formula & system & theory & remark & theoretical band center of the second-lowest in-gap dopant band relative to E$_{VBM}$ [eV] & theoretical onset of the second-lowest impurity band in the band gap above the VBM [eV] & theoretical top of the second-lowest impurity band in the gap above the valence band edge [eV] & filling of the second-lowest dopant-induced band in the gap [%] & Ti character of the second-lowest impurity band in the band gap [%] & fraction on the neighbours of Ti of the second-lowest impurity band in the gap [%] \\
\hline
3C-SiC (F-43m) with Ti on 3.12% of the C sites (1.5×10²¹ cm⁻³) & periodic array of neutral dopants, at the undoped r2SCAN lattice, site symmetry 3m, no spin-orbit coupling & TASK on r2SCAN geometries & not checked against measurements & 2.04 & 1.60 & 2.19 & 100 & 44 & 22 \\